When TiRu2 (space group I4/mmm) is calculated with r2SCAN, the theoretical E_gap is 0.0 eV.
We ran r2SCAN on Ga3N2 (space group Pm) and found that its theoretical E_gap is 0.0 eV.
When Y11Sb5O28 (space group Pm) is calculated with G0W0 with spin-orbit coupling, the theoretical E_gap is 4.2 eV.
We ran r2SCAN on Sr2Y2Al3TaO12 (space group Pc) and found that its theoretical E_gap is 4.1 eV.